DFT results

| Compound | Space group | Functional | Result |
|---|---|---|---|
| LaSc(BO3)2 | P2_1/m, No. 11 | HSE06 | calculated minimum direct band gap 6.00 eV |
| BaIn2SiSe2S4 | P3_1, No. 144 | HSE06+D3 | calculated minimum direct band gap 3.02 eV; calculated band gap including spin-orbit coupling 3.00 eV; theoretical density 4.51 g/cm^3; E_compound − E_competing phases 21 meV/atom |
| Li2Ca6YMg2Co4MnSi8O32 | P1 | r²SCAN | calculated minimum direct band gap 0.43 eV |
| Mg5In2Ga4O8(PO4)4 | C2/m | r²SCAN | calculated minimum direct band gap 3.60 eV; calculated band gap including spin-orbit coupling 3.61 eV |
| (N2O)(SO2F2)3 | P1, No. 1 | HSE06 | calculated minimum direct band gap 7.15 eV |
| BaTe2O6 | Cmcm | HSE06 | calculated minimum direct band gap 3.98 eV; calculated band gap including spin-orbit coupling 3.33 eV |
| SiN2 | Pa-3, No. 205 | HSE06 | calculated minimum direct band gap 7.32 eV |
| Lu2ScAlO6 | P2_1/c, No. 14 | HSE06 | calculated minimum direct band gap 6.67 eV; theoretical density 7.89 g/cm^3; E_compound − E_competing phases 48 meV/atom |